DFT results

crystal & system & method & remark & upper limit of log10 k∞ (k∞ in s⁻¹) at 200 °C & upper limit of log10 k∞ (k∞ in s⁻¹) at 300 °C & upper limit of log10 k∞ (k∞ in s⁻¹) at 400 °C \\
\hline
the gas-phase reaction Ge(vinyl)4 → Ge(vinyl)3 + vinyl & - & a collision-limit estimate on PBE0-D3(BJ) & not checked against measurements & -18.1 & -11.5 & -6.9 \\
gas-phase reaction ScCl2(NHMe) → ScCl2 + NHMe & - & a collision-limit estimate on CCSD(T)//PBE0-D3(BJ) & not checked against measurements & -26.2 & -18.4 & -12.9 \\
the gas-phase reaction Li(dmamp) → Li + dmamp & dmamp: 1-dimethylamino-2-methyl-2-propoxo & a collision-limit estimate on ωB97M-V//PBE0-D3(BJ) & not checked against measurements & -28.5 & -20.5 & -14.9 \\
gas-phase reaction Y(OtBu)3 → Y(OtBu)2 + OtBu & - & a collision-limit estimate on r2SCAN-D4//PBE0-D3(BJ) & not checked against measurements & -29.9 & -21.3 & -15.3 \\
gas-phase reaction Os(CO)4 → Os(CO)3 + CO & - & a collision-limit estimate on PBE0-D3(BJ) & not checked against measurements & -4.3 & -0.3 & 2.5 \\
gas-phase reaction [AlMe2(SH)]2 → 2 AlMe2(SH) & - & a collision-limit estimate on r2SCAN-D4//PBE0-D3(BJ) & not checked against measurements & 2.8 & 5.8 & 7.9 \\
gas-phase reaction Cd(OMe)2 → Cd(OMe) + OMe & - & a collision-limit estimate on PBE0-D3(BJ) & not checked against measurements & -9.0 & -4.2 & -0.8 \\
gas-phase reaction Zr(NCO)(OMe)3 → Zr(OMe)3 + NCO & - & a collision-limit estimate on r2SCAN-D4//PBE0-D3(BJ) & not checked against measurements & -34.9 & -25.4 & -18.7 \\